First-principles data

| compound | system | functional | remark | shortest C-Ti bond length between adsorbate and surface [Å] | largest change in C-F bond length on adsorption [Å] |
|---|---|---|---|---|---|
| CF2 adsorbed on TiN(111) terminated by a complete F layer on the sites of the next N layer | coverage 1.08 per nm², intact | r²SCAN+rVV10 | an idealized termination; a bond of the surface opens | 2.11 | 0.008 |